| Crystal | Space group | Method | B<sub>0</sub> [GPa] | experiment |
|---|---|---|---|---|
| rock salt HgTe | Fm-3m | r2SCAN+rVV10 | 58 | HgTe (4-coordinated): bulk modulus = 42.3 GPa |
| La2PtCu3 | Fmmm | r²SCAN | 84 | - |
| orthorhombic PdGe | - | r2SCAN+rVV10 | 144 | - |
| Sc<sub>4</sub>AsSe<sub>2</sub> | Cmcm | r²SCAN | 86 | - |
| LiHgI<sub>3</sub> | Cmc2<sub>1</sub> | r2SCAN+rVV10 | 15 | - |
| Ba<sub>6</sub>Pt<sub>2</sub>Zn | C2/m | r²SCAN | 10 | - |
| gamma′-Fe<sub>3</sub>NiN | - | r²SCAN | 205 | - |
| ScHf<sub>4</sub>N<sub>4</sub> | I4/m | r²SCAN | 222 | - |
| Sc<sub>6</sub>Ru<sub>5</sub>Ag | P-3m1 | r²SCAN | 140 | - |
| PdSbSe | P213 | PBEsol | 101 | - |
| BiPd<sub>2</sub>O<sub>4</sub> | P-1 | r²SCAN | 105 | - |
| InSiTe<sub>3</sub> | R-3 | r2SCAN+rVV10 | 27 | - |
| CaFeGe2O6 | C2/c | r2SCAN+U | 109 | - |
| LiGe<sub>3</sub>SbTe<sub>5</sub> | R3m | r²SCAN | 32 | - |
| Rh<sub>6</sub>Zn<sub>5</sub>Ga | C2/m | r²SCAN | 199 | - |
| Zr<sub>2</sub>NiGe<sub>2</sub> | C2/m | r²SCAN | 151 | - |